Calculated properties

HSE06 on r2SCAN geometries predicts that Sb-site-doped InSb (F-43m) with 9.0×10²⁰ Si atoms per cm³ (6.25% of that sublattice) (non-SOC calculation, ordered array of charge-neutral dopants, undoped r2SCAN+rVV10 cell parameters) (remark: not checked against measurements) has an impurity scattering potential for holes (rms matrix element times cell volume) at q = 0.68 Å⁻¹ and 0.27 eV from the valence band edge of 35 eV Å³.

ωB97M-V/SMD//B3LYP-D4 gives Si(OH)3-OH + OH⁻ in water (Si-O bond cleavage) (2 added explicit waters, c(etchant) = 1 mol/L, along the associative path) (remark: this method missed its lab check) a ΔG(separated reactants → reactant complex) at 25 °C of -17.9 kJ/mol, an activation free energy from the separated reactants to the first transition state (Si–O bond formation) at 25 °C of 26.8 kJ/mol, a ΔGIM relative to the sum of the isolated reactants (adduct intermediate, T = 25 °C) of 1.4 kJ/mol, a Gibbs energy at 25 °C of the second transition state, where the silicon–oxygen bond breaks, referenced to infinitely separated reactants of 27.9 kJ/mol and a G(product complex) − G(separated reactants) at 25 °C of -21.9 kJ/mol.